Within HSE06, the HfPo (11-20) surface [P63/mmc] (film thickness 5.6 Å) (remark: doubtful: it includes the strain energy of another functional's geometry) is found to have a surface energy per unit area of 0.7 J/m^2.

The (110) surface of V3W [Fm-3m] (4.3 Å film) was studied in r2SCAN, where its surface energy per unit area equals 2.9 J/m^2.

The (11-20) surface of LaRu [P63/mmc] (4.9 Å film) was studied in HISS (remark: doubtful: it includes the strain energy of another functional's geometry), where its surface energy per unit area equals 1.0 J/m^2.

Within PET-OMAD-S (machine-learned potential), the (10-10) surface of Zr2Si [P-62m] (19.0 Å film) is found to have a surface energy per unit area of 1.9 J/m^2.

Within r2SCAN+rVV10, the ZrCd (110) surface [P4/nmm] (film thickness 4.3 Å) is found to have a surface energy per unit area of 1.5 J/m^2.

Within vdW-DF-cx, the Sc2RhPd (110) surface [P4/mmm] (film thickness 11.3 Å) (remark: doubtful: it includes the strain energy of another functional's geometry) is found to have a surface energy per unit area of 1.7 J/m^2.

Within PBEsol, the CePtSi (100) surface [I41md] (film thickness 8.1 Å) is found to have a surface energy per unit area of 1.6 J/m^2.

the MgAg8In2 (100) surface [C2/m] (film thickness 14.3 Å) was studied in vdW-DF-C09 (remark: doubtful: it includes the strain energy of another functional's geometry), where its surface energy per unit area equals 1.2 J/m^2.

the Pt2AgTe3 (0001) surface [P-3m1] (film thickness 10.3 Å) was studied in r2SCAN+SOC (remark: doubtful: it includes the strain energy of another functional's geometry), where its surface energy per unit area equals 0.2 J/m^2.

Within PET-OMat-S (machine-learned potential), the ScAuZnIn (110) surface [F-43m] (film thickness 4.7 Å) is found to have a surface energy per unit area of 0.8 J/m^2.

The (100) surface of WMo2Ge4Si2 [Fmm2] (9.2 Å film) was studied in PBEsol, where its surface energy per unit area equals 2.1 J/m^2.

The (110) surface of V3Cr [P4/mmm] (4.1 Å film) was studied in SG4 (remark: doubtful: it includes the strain energy of another functional's geometry), where its surface energy per unit area equals 3.0 J/m^2.